Simulation summary

trigonal Hf2Sn3Te10 [#164], biaxial ε∥ = +1%, (0001) plane
functional: HSE06+D3(BJ)
density of states within about 0.4 eV of the Fermi level: 0.197 states/eV per atom